DFT results

## WOBr₄ (space group I4)
rev-vdW-DF2 results
calculated band gap: 0.98 eV

## Ba₂Au₃Pb₄As (space group P4̄m2), on the lattice of Ba2Au3Sn4As
HISS results
calculated band gap: 0.00 eV

## HfTa3CN2 (space group Imm2)
GGA-PBEsol results
calculated band gap: 0.00 eV

## Cd4Mg3ZnS2Te6 (space group Cm), +4.5% shear strain between [010] and [100]
r2SCAN50 results
calculated band gap: 3.94 eV

## Zn₃Sn₄GeO₈ (space group Pm), at 3 GPa
HSE results
calculated band gap: 0.88 eV

## Sr₂Bi₂O₂Se₃ (space group C2/m), +3% biaxial strain in the (001) plane
r2SCAN0 results
calculated band gap: 2.48 eV

## CsMg3ZnPAs2 (space group Pmm2)
r²SCAN results
calculated band gap: 1.46 eV

## C₇H₆N₄Te (space group P1̄)
PBE0 results
calculated band gap: 3.01 eV

## Fe₅CoRh₂ (space group I4/mmm), -0.75% biaxial strain in the (001) plane
HISS results
calculated band gap: 0.00 eV

## Rb₂K₂AuBr₂Cl (space group P2/m), +2.4% biaxial strain in the (001) plane
HSE results
calculated band gap: 3.76 eV

## Sn₂Zr₂S₇Se (space group P3m1)
r2SCAN+rVV10 results
calculated band gap: 0.77 eV

## Sc₃FeGa₃Ge₂ (space group P6̄2m)
GGA-PBEsol results
calculated band gap: 0.00 eV